Y₆RuO₁₂ (No. 148) was studied in Boltzmann equation in r2SCAN, where its share of the lattice thermal conductivity that is tunnelling between modes at 300 K by the Boltzmann equation in r2SCAN equals 15.00 % and its mean width of the phonons, as a share of their frequency, in r2SCAN at 300 K equals 2.9 %.

Tl₄PbSe₃ (No. 140) was studied in r2SCAN+rVV10, where its formation energy equals -0.5 eV/atom.

The (0001) surface of TaNb2C2 (R-3m) was studied in r²SCAN, where its surface energy equals 2.5 J/m2.

Ga₈BiAs₇ (No. 216) was studied in HSE, where its formation energy equals -0.4 eV/atom.

Cu2GeTe2Se (Imm2) was studied in r2SCAN+rVV10, where its shear modulus equals 25 GPa and its Young's modulus equals 67 GPa.

YFe₂Al₁₀(001) surface (No. 63) (NSP calculation) was studied in DFT-LDA, where its surface energy equals 1.5 J/m2.

MgAg₂In (No. 225) was studied in r²SCAN, where its spin polarisation of the current, negative for the minority spin equals 0.00 %, its lowest plasma frequency of any direction equals 7.84 eV, its highest plasma frequency of any direction equals 7.84 eV, its resistivity times mean free path equals 12.0 10⁻¹⁶ Ω m², its resistivity times mean free path, along the best axis equals 12.0 10⁻¹⁶ Ω m² and its resistivity times mean free path, along the worst axis equals 12.0 10⁻¹⁶ Ω m².

As measured, Zn2GeO4 (R-3) has a band gap of 4.68 eV and a density of 4.823 g/cm³ (R-3). rhombohedral Zn₂GeO₄ was studied in HSE, where its calculated least direct gap equals 4.05 eV, its calculated band gap with spin-orbit coupling equals 4.04 eV, its density equals 4.72 g/cm³ and its energy above competing phases equals -47 meV/atom.

Sc₂Os₁₂P₇ (No. 174) was studied in r²SCAN, where its net magnetic moment equals 0.0 μB/atom.

Within HSE06+D3, PbSbO₂Cl (No. 107) is found to have a calculated band gap of 2.6 eV.

Pd₃S₂ (No. 155) was studied in linear response in r2SCAN, where its electron-phonon coupling λ equals 0.30.

Within r²SCAN, LiScSi₂O₆(110) surface (No. 15) is found to have a surface energy of 0.9 J/m2.

CuZn₂AlTe₄ (No. 82) was studied in r2SCAN, for one domain at 0 K, where its size of the longitudinal piezoelectric coefficient d along c equals 0.0 pC/N.

Fe14CoGe (Cmmm) was studied in r²SCAN, where its net magnetic moment equals 2.4 μB/atom.

Within Meep, on r2SCAN, SrRuO3 (Pnma) is found to have a wire-grid extinction ratio at 365 nm of 16.5 dB and a wire-grid transmittance at 365 nm of 67 %.

Within r²SCAN, CdIn₄I₆(112) surface (No. 128) is found to have a surface energy of 0.1 J/m2.

InV2O5 (Cmcm) was studied in r²SCAN (remark: the magnetic order is undecided), where its net magnetic moment equals 0.4 μB/atom.

Hf₂TaMn₃(10-11) surface (No. 164) (NSP calculation) was studied in GGA-PBEsol, where its surface energy equals 3.2 J/m2.

Within r2SCAN+rVV10, KBi₂ (No. 227) is found to have a net magnetic moment of 0.0 μB/atom.

Within r²SCAN, Fe₇Co₂ (No. 164) is found to have a formation energy of -0.1 eV/atom.

Within r²SCAN, CdGeTeO6 (P312) is found to have a bulk modulus of 138 GPa.

Ba₂PtZn (No. 38) was studied in r²SCAN, where its formation energy equals -0.6 eV/atom.

CuIn₃Se₅ (No. 1) was studied in HSE, where its lattice thermal conductivity in its best direction at 300 K by the Boltzmann equation in HSE06 equals 3.32 W/(m K).

Cu2BeSnTe4 (I-4) was studied in Boltzmann equation in r2SCAN, where its share of the lattice thermal conductivity that is tunnelling between modes at 300 K by the Boltzmann equation in r2SCAN equals 0.66 %, its ratio of the best direction's lattice thermal conductivity to the worst's at 300 K by the Boltzmann equation in r2SCAN equals 1.13, its lattice thermal conductivity in its worst direction at 300 K by the Boltzmann equation in r2SCAN equals 7.74 W/(m K), its mean width of the phonons, as a share of their frequency, at 300 K by the Boltzmann equation in r2SCAN equals 1.10 % and its mean lattice thermal conductivity in r2SCAN at 300 K equals 8.4 W/(m K).